With r2SCAN+rVV10, we obtain for a substrate-free HfO2 film 5 cation layers thick, cut parallel to the (111) plane of the non-polar Pbcn crystal (indexed in a 4.9 × 5.7 × 5.2 Å basis, double-sided H2O adsorption, 4 per side per 48 Å² cell) (remark: this method missed its lab check) a surface energy per unit area (mean of both faces, relative to the crystal and free H2O at 0 K) of -0.3 J/m2 and an integral adsorption energy per H2O, starting from the uncovered film (negative for exothermic uptake) of -1.510 eV.
Calculations on a freestanding (101)-oriented tetragonal Hf0.5Zr0.5O2 (P42/nmc) thin film with a thickness of 5 cation layers (indices based on a 3.6 × 3.6 × 5.2 Å unit cell, layered Hf/Zr ordering, 4 adsorbed HF per face, 45 Å² surface cell) with LDA on r2SCAN+rVV10 geometries (remark: not checked against measurements; it may have no barrier to the lower form; only metastable) yield a surface energy per unit area (mean of both faces, relative to the crystal and free HF at 0 K) of -1.1 J/m2, a formation energy relative to monoclinic P21/c bulk and gas-phase HF at 0 K of -238.8 meV per cation and an integral adsorption energy per HF, starting from the uncovered film (negative for exothermic uptake) of -1.824 eV.
With LDA on r2SCAN+rVV10 geometries, we obtain for a Pca2_1 ZrO2 (111) slab in vacuum (4 cation layers) (c-axis polarization, 46 Å² cell, 4 H2O added to each surface, 1 H⁺ relocated from the positively poled to the negatively poled surface) (remark: not checked against measurements) a surface energy per unit area (mean of both faces, relative to the crystal and free H2O at 0 K) of -0.7 J/m2, a formation energy relative to monoclinic P21/c bulk and gas-phase H2O at 0 K of -221.7 meV per cation, an E_rel of the parent crystal (reference: bulk monoclinic P21/c) of 40.1 meV per cation and a total adsorption energy E_ads of H2O per cell, referenced to the clean film (negative = exothermic) of -12.778 eV.